Calculated properties

MACE-MPA-0 (machine-learned potential) gives a neutral Zn vacancy in ZnO (space group F-43m) (32-atom cell, O-rich) a formation energy of 1.38 eV.
GGA-PBE gives the tetragonal CuLiH₂(1 1 0) surface (space group I-42d, No. 122) (9.0 Å film) a surface energy of 0.56 J/m2.
WC predicts that the orthorhombic NiPtGe₂(1 0 0) surface (space group Pmn2₁, No. 31) (5.4 Å film) has a density of states within about 0.4 eV of the Fermi level of 0.521 states/eV per atom.
PET-OMat-S (machine-learned potential) gives trigonal ScGe₂SbSe₅ (space group P3m1, No. 156) (remark: doubtful: it includes the strain energy of another functional's geometry) a formation energy of -0.62 eV/atom.
HSE06@PBE predicts that Cd3S2Se (space group Imm2) has a theoretical widest gap near the Fermi level of 1.754 eV and a theoretical gap between filled and empty levels of 1.754 eV.
GGA-PBEsol gives a (0001)-cut slab of Co₂Fe₃ (about 8 Å thick ({111} on the underlying cubic axes), with Pd for the outermost Co) a work function of 4.50 eV.
HSE gives the trigonal ScInCu₂O₄(11-20) surface (space group P-3m1, No. 164) (4.9 Å film) a theoretical smallest direct gap of 1.699 eV.
GGA-PBEsol gives the rhombohedral Sc₂O₃(10-11) surface (space group R-3c, No. 167) (4.4 Å film) an electron affinity of 1.99 eV.
When AlN (P63mc) is measured, the ionisation energy is 9.5 eV (air-exposed epitaxial film, unchanged after sputter and anneal, synchrotron ARUPS). RPBE predicts that the wurtzite AlN(10-10) surface (10.8 Å film) has an ionization energy of 5.51 eV.
PET-MAD-S 1.6 (machine-learned potential) gives monoclinic Al₃Ga₂ScN₆ (space group C2/m, No. 12) a volume of 9.1 Å³/atom.
GGA-PBE predicts that the orthorhombic MgLi₂(1 0 0) surface (space group Cmcm, No. 63) (7.3 Å film) has a density of states within about 0.2 eV of the Fermi level of 0.657 states/eV per atom.
SevenNet-0 (machine-learned potential) predicts that V_O× (site 2 of 2) in orthorhombic SiO₂ (space group Pna2₁, No. 33) (24-atom cell, Si-rich) has a formation energy of 1.08 eV.